Simulation summary

With r²SCAN molecular dynamics, we obtain for one impact of a neutral 25 eV He atom on bare W(100) (incident along the normal, on a line that passes 1.86 Å from W at the top and 1.99 Å from W at the top, slab at 0 K) (remark: not checked against measurements; one trajectory, not a mean) a relaxed depth of the retained He under the host's uppermost atom, negative when above of 5.4 Å, a distance from the He that stays to the nearest W atom (after relaxing) of 1.90 Å and a number of ruptured slab bonds left unhealed between the remaining atoms after relaxation of 0.00.